Calculated properties

Formula	Method	Remark	Result
a-InGaZnO4:H_i	r²SCAN	a learned potential made the glass; not checked against measurements; the RPA puts such levels lower in energy; some of its traps are shallow in r2SCAN, and may ionise in a larger cell	sample-to-sample standard deviation of the ε(+1/-1) charge transition level, each charge state at its most stable site 0.16 eV
O-vacancy defect in an a-In-Zn-O film composition of In:Zn = 2:1 (atomic)	r²SCAN	a learned potential made the glass; not checked against measurements; the RPA puts such levels lower in energy; some of its traps are shallow in r2SCAN, and may ionise in a larger cell	sample-to-sample standard deviation of the ε(+2/0) charge transition level, each charge state at its most stable site 0.17 eV
interstitial H in amorphous In-Ga-Zn oxide (In:Ga:Zn = 2:1:2)	HSE	a learned potential made the glass; not checked against measurements; the RPA puts such levels lower in energy; some of its traps are shallow in r2SCAN, and may ionise in a larger cell	sample-to-sample standard deviation of the ε(+1/-1) charge transition level, each charge state at its most stable site 0.11 eV